We ran r2SCAN on NiTlTe (C2/m) and found that its average Te-site bond length (3 nearest neighbors) is 2.514 Å.
We ran PBEsol on IrHgTe4 (P2/m) and found that its average Te-site bond length (3 nearest neighbors) is 2.782 Å.
When C3H9Br2ITe (C2/c) is calculated with PBEsol, the average Te-site bond length (3 nearest neighbors) is 2.123 Å.
We ran r2SCAN+D3(BJ) on Zr4SnTe10 (C2/m) and found that its average Te-site bond length (3 nearest neighbors) is 2.918 Å.
We ran r2SCAN+D3(BJ) on NbSn2PtTe8 (P2/m) and found that its average Te-site bond length (3 nearest neighbors) is 2.862 Å.
We ran r2SCAN+rVV10 on PtTe2 (P21/c) and found that its average Te-site bond length (3 nearest neighbors) is 2.738 Å.
We ran r2SCAN+D3(BJ) on TaPtTe4 (P2/m) and found that its average Te-site bond length (3 nearest neighbors) is 2.752 Å.
When SnReTe4 (C2/m) is calculated with r2SCAN+rVV10, the average Te-site bond length (3 nearest neighbors) is 2.846 Å.